First-principles data

Sc₂Ge₂S₅ in P-3m1, #164 by HSE03 => theoretical band gap 1.24 eV